monoclinic ordered HfS₀.₅Se₁.₅ (No. 10), substitutional Br impurity at the S site (Br_{S}), 1 out of 4 | r2SCAN+D3(BJ)-ATM | ΔE_sub 0.45 eV
In5AlN5As (P3m1), Si substituting for Al, 1 in 4 | DFT-r2SCAN (remark: doubtful) | ΔE_sub 0.98 eV
gamma-gallium(II) selenide, substitutional Ti impurity at the Se site (Ti_{Se}) (site 1 of 2), 1 out of 14 | r2SCAN+rVV10 | ΔE_sub 3.53 eV
tetragonal Ca₂MgPt₄Al₃ (No. 115), substitutional Zn impurity at the Mg site (Zn_{Mg}), 1 out of 4 | DFT-HSE06 | ΔE_sub 0.13 eV
trigonal Pd₂SbTe₃ (No. 147), substitutional Sn impurity at the Sb site (Sn_{Sb}), 1 out of 6 | DFT-PBEsol | ΔE_sub -0.15 eV
hexagonal CoNi₂InSb (No. 187), substitutional Sn impurity at the In site (Sn_{In}), 1 out of 6 | DFT-r2SCAN (remark: doubtful: it includes the strain energy of another functional's geometry) | ΔE_sub -0.55 eV
tetragonal ordered CuIn₀.₅Al₀.₅Se₂ (No. 121), substitutional Cd impurity at the In site (Cd_{In}), 1 out of 4 | PET-OMat-S (machine-learned potential) | ΔE_sub 0.03 eV
orthorhombic AuAg₁₂Sn₃ (No. 38), substitutional Ga impurity at the Sn site (Ga_{Sn}) (site 1 of 2), 1 out of 6 | DFT (LDA) (remark: doubtful: it includes the strain energy of another functional's geometry) | ΔE_sub 0.06 eV
SnGe3Si2N8 (R-3m), B substituting for Si, 1 in 4 | DFT-PBEsol | ΔE_sub 3.32 eV
InGaB2P4 (Amm2), Pb substituting for In, 1 in 4 | DFT-HSE06 (remark: doubtful: it includes the strain energy of another functional's geometry) | ΔE_sub 2.23 eV
orthorhombic Fr₂Pd₃Te₄ (No. 69), substitutional Ba impurity at the Fr site (Ba_{Fr}), 1 out of 8 | DFT-r2SCAN | ΔE_sub -0.35 eV
monoclinic Ga₆P₄AsSb (No. 6), substitutional Te impurity at the As site (Te_{As}), 1 out of 4 | DFT (LDA) (remark: doubtful: it includes the strain energy of another functional's geometry) | ΔE_sub 0.96 eV
monoclinic AgZn₂GaSe₄ (No. 6), substitutional In impurity at the Ga site (In_{Ga}), 1 out of 4 | r2SCAN+rVV10 (remark: doubtful: it includes the strain energy of another functional's geometry) | ΔE_sub -0.06 eV
Mg3Cd3S2Te4 (P1), P substituting for S (next to 2 Cd and 2 Mg), 1 in 6 | DFT-HSE06 (remark: doubtful: it includes the strain energy of another functional's geometry) | ΔE_sub 2.57 eV
trigonal CoAgAl₂ (No. 164), substitutional Sn impurity at the Al site (Sn_{Al}), 1 out of 18 | DFT-PBEsol | ΔE_sub 1.02 eV
1T-niobium disulphide (No. 164), substitutional vanadium impurity at the Nb site, 1 out of 9 | DFT-r2SCAN (remark: doubtful: it includes the strain energy of another functional's geometry) | ΔE_sub 0.13 eV
orthorhombic TaNbMoAl₉ (No. 42), substitutional Fe impurity at the Al site (Fe_{Al}) (next to 8 Al, 2 Nb and 2 Ta), 1 out of 27 | SevenNet-0 (machine-learned potential) | ΔE_sub 0.28 eV
orthorhombic Y₃AlC₃ (No. 51), substitutional O impurity at the C site (O_{C}) (next to 1 Al), 1 out of 12 | MACE-MPA-0 (machine-learned potential) | ΔE_sub -4.32 eV
orthorhombic ZrNbO₄F (No. 17), substitutional S impurity at the O site (S_{O}) (next to 1 Nb), 1 out of 16 | r2SCAN+D3(BJ)-ATM | ΔE_sub 3.44 eV
monoclinic ordered Sc₂AsSe₀.₅S₀.₅ (No. 10), substitutional Cl impurity at the S site (Cl_{S}), 1 out of 4 | DFT-r2SCAN | ΔE_sub 1.25 eV
tetragonal ditungsten boride (W₂B) (No. 140), substitutional Ir impurity at the W site (Ir_{W}), 1 out of 16 | OFR2 (remark: doubtful: it includes the strain energy of another functional's geometry) | ΔE_sub 0.30 eV
rhombohedral BaOsF₆ (No. 166), substitutional Y impurity at the Ba site (Y_{Ba}), 1 out of 4 | DFT-PBEsol | ΔE_sub 0.68 eV
tetragonal CdZn₂Se₃ (No. 119), substitutional Ag impurity at the Cd site (Ag_{Cd}), 1 out of 5 | TM (remark: doubtful: it includes the strain energy of another functional's geometry) | ΔE_sub 1.79 eV
monoclinic CoI₂O₆ (No. 4), substitutional S impurity at the O site (S_{O}) (site 1 of 6), 1 out of 24 | DFT-r2SCAN (remark: doubtful) | ΔE_sub 2.35 eV